First-principles data

HfSiO4 in I41/amd, Mn on Hf's site, net spin 4 μB at charge -1 and 5 μB at charge -2; DFT-HSE06 (remark: such energies were too low in their lab check); vertical emission energy if radiative (electron capture at charge -1) 2.88 eV; vertical photoionization energy (electron release from charge -2) 5.50 eV; vertical emission energy if radiative (hole capture at charge -2) 1.74 eV; vertical photoionization energy (hole release from charge -1) 4.37 eV
orthorhombic titanium monosilicide (TiSi) in Pnma, #62, Cu diffusion via vacancies, replacing titanium, paired with a titanium vacancy, with b < c < a; PBEsol on r2SCAN geometries (remark: not checked against measurements; activation energies built on it missed their lab check); migration barrier (along [010]) 3.16 eV; upper bound on the migration barrier (in all three dimensions) 3.67 eV; top of the highest hop in which the guest moves (above the lowest guest-vacancy pair) 1.22 eV
hexagonal cadmium sulfide (CdS) in P6$_3$mc, #186, WZ, [2$\bar{1}$$\bar{1}$0] tension, other σ$_{ij}$ = 0; DFT-r2SCAN; transverse strain (perpendicular to the load and to [0001], at 20% tensile strain) -13.6 %; transverse strain (perpendicular to the load and to [0001], at 20.6% tensile strain) -14.3 %; transverse strain (perpendicular to the load and to [0001], at 21.2% tensile strain) -15.6 %
the gas-phase protolysis Ga(C2H5)F2 + HF → GaF3 + C2H6; r2SCAN-D4//ωB97X-D3(BJ); reaction enthalpy at 298 K -64.8 kJ/mol
[WO$_2$(H$_2$SiO$_4$)(H$_3$SiO$_4$)(OH)(H$_2$O)]²⁻(aq), octahedral, singlet, ligand bound by 2 O, protonated at O ×5; ligand, in any protonation state: silicate; B3LYP-D4/C-PCM with 12 explicit outer waters; mean bond length from W to the ligand's O 1.987 Å; mean bond length from W to oxo 1.757 Å; mean bond length from W to hydroxide 2.021 Å; mean bond length from W to water 2.354 Å; number of hydrogen bonds donated to the outer waters 4; number of hydrogen bonds accepted from the outer waters 10
an O dangling bond (backed by one Hf) near the interface of amorphous HfO2 on monolayer WS2, 1.4 Å into the amorphous HfO2 from interface 1, total charge 0, reaction: O-H → bare O + H on a nearby anion; HSE06+D3(BJ) + transition-state theory with a kT/h prefactor (remark: one path at one site in one model; not checked against measurements); log10 of the zero-point-corrected forward rate per second (at 125 °C) 3.9; log10 of the zero-point-corrected forward rate per second (at 400 °C) 7.8
alpha-Al2O3 in R-3c, Ga on Al's site next to Zn on Al's site, charge -1; DFT-r2SCAN; Bader charge of O (one atom 1.4 Å from the defect's centre) -1.52 e; Bader charge of O (one atom 1.5 Å from the defect's centre) -1.52 e; Bader charge of O (one atom 2.3 Å from the defect's centre) -1.61 e; Bader charge of O (one atom 2.4 Å from the defect's centre) -1.64 e; Bader charge of O (mean over 2 atoms 2.6 Å from the defect's centre) -1.59 e; Bader charge of Al (one atom 2.7 Å from the defect's centre) 2.52 e
fluorinated m-HfO$_2$($\bar{1}$11) slab with F coverage of 18.3 nm⁻², one impact of a neutral 35 eV Ar atom, at normal incidence, aiming point 0.1 Å from the highest-lying atom (F), impact line 0.08 Å from F 1.8 Å higher than the top and 0.69 Å from Hf at the top, slab temperature 0 K; r2SCAN molecular dynamics (remark: not checked against measurements; one trajectory, not a mean); exit angle of the F ejected from the front (from the normal) 44 degrees; exit angle of the reflected Ar (from the normal) 43 degrees; scattering angle of the reflected Ar (from its incident direction) 137 degrees
H/4H-SiC(11$\bar{2}$0) at 22.4 H per nm², starting from the bare surface, removal of one surface atom as SiH4(g), 1.07 nm² slab cell; HSE06//r2SCAN+rVV10 (remark: not checked against measurements; a rebuilt layer, which a real surface needn't reach; an upper bound); removal energy (at the easiest site found, with any ligands taken from the surface) 3.84 eV
cubic trimolybdenum silicide (Mo$_3$Si) in Pm$\bar{3}$n, #223, Ge hopping between interstitial positions; RPBE on r2SCAN geometries (remark: not checked against measurements; a lower path may be missing); migration barrier (in all three dimensions) 1.14 eV; solution energy at the highest saddle (against bulk Ge) 7.21 eV
BN in F-43m, Ni on B's site at the perfect screw dislocation, Burgers vector 1/2⟨110⟩, line along ⟨110⟩, lowest core structure found, one defect per 10.2 Å of line; HSE06 on r2SCAN geometries (remark: not checked against measurements); most stable charge state (at the core, Fermi level at mid-gap) -1 e; most stable charge state (in the bulk, Fermi level at mid-gap) -1 e; transition level above the bulk valence band (0/-1, at the core) 2.48 eV; transition level above the bulk valence band (+1/0, in the bulk) 0.13 eV; transition level above the bulk valence band (0/-1, in the bulk) 2.73 eV; transition level above the bulk valence band (-1/-2, in the bulk) 5.11 eV
CuAl2 in I4/mcm, free-standing 1.1 nm thick (100) film, 11 atomic layers, both faces Al-terminated and cut 1.09 Å above the next Al layer, with 3.5 O atoms/nm² adsorbed in an ordered layer on the top face; PBEsol on rescaled r2SCAN geometries (remark: not checked against measurements; partly reconstructed from the ideal cut); adsorption energy per O atom (against ½ O2, negative if bound, without zero-point energy) -4.11 eV
amorphous In-Ga-O with In:Ga = 1:2, In atom (neighbours O at 2.11, 2.19, 2.19, 2.24, 2.24, 2.38 and 2.51 Å; nearest metal Ga at 3.19 Å; 3.24 Å from the defect) at interstitial H (charge +1; as a hydroxyl; nearest metals Ga at 2.3 Å, Ga at 2.4 Å, In at 2.5 Å, Ga at 3.0 Å and In at 3.0 Å); r2SCAN ΔSCF (remark: not checked against measurements; a learned potential made the glass; without the cell's charged background, about 0.2 eV higher per unit of positive charge); core-level In 3d binding-energy shift (relative to its element's mean in the defect-free film) 0.42 eV
bare Ir(111), band of the symmetric Ir-Si stretch of Si bonded to two C and two Ir (mixed with the skeletal bend at Si bonded to two C and two Ir; one mode per cell) at the reacting site after the step SiMe3* → SiMe2* + Me* (earlier: SiMe3(NMe2) dissociates at its bond to NMe2), 1.0 nm² cell; rev-vdW-DF2 (remark: not checked against measurements; the product may have lower forms); infrared intensity (per cell, field normal to the surface) 3.0 km/mol
an extra Rh atom in hydrogenated amorphous silicon carbonitride (SiCN:H) with 21% H, charge -1, mean over cells' lowest sites; DFT-r2SCAN (remark: the glass is a bond-switching model; the guest binds to a flaw of the glass in some cells); Bader charge of Rh -0.69 e; net spin moment 0.0 μB
amorphous SiO2 with 4.1 F per nm², N atom (bonded to 2 H and C, and to Si of the surface; donating an H bond to O) of intact adsorbed (3-aminopropyl)triethoxysilane, coverage 0.69 per nm²; r2SCAN ΔSCF on r2SCAN+rVV10 geometries (remark: not checked against measurements; one small patch, and a learned potential made the glass; the surface is metastable, as it has a lower form); core-level N 1s binding-energy shift (relative to N bonded to 2 H and C in gaseous APTES) 1.70 eV; initial-state part of the N 1s shift (relative to N bonded to 2 H and C in gaseous APTES) 2.94 eV; final-state (screening) part of the N 1s shift (relative to N bonded to 2 H and C in gaseous APTES) -1.24 eV
short-circuited capacitor of tetragonal P4mm PbTiO$_3$(001) with VN(001) electrodes, 16 cation planes thick, ending in TiO2 below and PbO above, rock-salt VN strained to fit the film, abrupt single-domain model, polarized toward the top interface, planes counted from the interface that the polarization points away from; r2SCAN+rVV10 (remark: not checked against measurements; the electrode is strained by up to 5.3%); out-of-plane polar cation-anion offset in cation plane 13 0.33 Å; out-of-plane polar cation-anion offset in cation plane 14 0.43 Å; out-of-plane polar cation-anion offset in cation plane 15 0.32 Å; out-of-plane polar cation-anion offset in cation plane 16 0.32 Å
substitutional ruthenium impurity at the Σ5 (310)[001] symmetric tilt grain boundary in face-centered cubic copper, uniaxial tensile strain along the GB normal at 0 K with fixed transverse dimensions, one ruthenium atom per 0.20 nm² of GB, bicrystal of 40 sites, 3.6 Å wide at its narrowest, 12 Å between GBs, strain measured from the undoped bicrystal's length; DFT-r2SCAN; distance between the Cu-Ru neighbours that the load stretches most (at 0% strain) 2.88 Å; radius of the largest void, to the nearest nucleus (at 0% strain) 2.0 Å
subsurface F interstitial at the Si-terminated (112) surface of tetragonal WSi$_2$, most favorable subsurface site in the 2.15–4.3 Å depth range for the most weakly adsorbed atom at a coverage of 9.7 F atoms per nm² (8 per supercell), the rest left on the surface; r2SCAN+rVV10 on rescaled rev-vdW-DF2 geometries (remark: the same calculation in rev-vdW-DF2 missed its lab check on pure metals; metastable, as a structure with a displaced host atom lies lower; reference state: metastable, as a structure with another adatom moved lies lower); energy relative to F on the surface 5.15 eV
aluminum nitride (AlN), Cr at the Al position, charge +1, spin 1, about C3v symmetry, nucleus: Al with 4 N at 1.88 to 1.93 Å, 3.13 Å from the atom with the most spin, mean of 6 alike; DFT-HSE06 (remark: the isotropic part lacks core polarization); principal ²⁷Al hyperfine value (smallest in size) 6.29 MHz; principal ²⁷Al hyperfine value (middle in size) 6.43 MHz; principal ²⁷Al hyperfine value (largest in size) 9.20 MHz
the gas-phase dissociative ionization e⁻ + Hf(OMe)4(py) → Hf(OMe)3(py)⁺ + OCH3 + 2 e⁻, py: pyridine; r2SCAN-D4//ωB97X-D3(BJ) (remark: not checked against measurements); thermochemical threshold energy at 0 K 8.68 eV
S at the Σ5 (310)[001] symmetric tilt grain boundary in bcc W, interstitial occupancy, solute areal density of 3.15×10¹⁴ cm⁻²; PBEsol+SOC + Landauer transport (remark: the same calculation in r2SCAN missed its lab check on pure metals' clean boundaries; the solute changed the boundary's structure; the functionals differ widely on the added resistance; may not be converged); specific resistance added to the clean boundary's 0.19 fΩ m²; specific resistance 1.43 fΩ m²; mean electron reflection probability 53.5 %; Landauer conductance per area 0.3754 ×10¹⁵ S/m²
tetragonal tantalum phosphide (TaP) in I4$_1$md, #109, free-standing (001) slab, 1.14 nm thick,, asymmetric slab of 8 atomic layers, ordered Cl adlayer (9 atoms/nm²) on the Ta-terminated top surface; RPBE on rescaled r2SCAN geometries; density of states at the Fermi level (per atom of the conductor) 0.347 states/(eV atom)
amorphous In-Zn-O with In:Zn = 1:2, In atom (bonded to 6 O at 2.06 to 2.36 Å), pristine structure from quench run 5; DFT-r2SCAN (remark: such values missed their lab check, which had only other elements; a learned potential made the glass; the sign means little, as η is near 1); quadrupole coupling C_Q of ¹¹⁵In 165 MHz; field-gradient asymmetry η 0.95